FePt4Pd [P4/mmm], (110) surface, 3.9 Å film
functional: PBEsol
electron work function: 5.5 eV

Hf2TaAu [P4/mmm], (110) surface, 4.7 Å film
functional: HSE06
electron work function: 4.1 eV

Ag$_7$Pt$_3$, film with its surfaces parallel to the (110) planes, around 9 Å thick, {111} surface in the parent cubic setting, substitutional Cu on the outermost Ag sites
functional: BEEF-vdW
electron work function: 5.1 eV

YLa$_4$Se$_5$ [I4/mmm, tetragonal], (110) surface plane, 6.0 Å thick layer
functional: r²SCAN
electron work function: 2.7 eV

BiCu$_3$Ba$_2$O$_6$ [P4/mmm, tetragonal], (101) surface plane, 7.3 Å thick layer
functional: PBEsol
electron work function: 3.3 eV

ReGaSi [P4/nmm], (110) surface, 6.7 Å film
functional: mTASK
electron work function: 3.8 eV

GaPt$_2$Ti [P6$_3$/mmc, hexagonal], (10$\bar{1}$0) surface plane, 3.6 Å thick layer
functional: PBEsol
electron work function: 4.5 eV

Ag$_4$Au [I4/m, tetragonal], (110) surface plane, 13.6 Å thick layer
functional: HSE06
remark: doubtful
electron work function: 4.0 eV